Simulation summary

CsMoCl3 (space group P-6m2); r²SCAN+rVV10; net moment: 0.00 μB per atom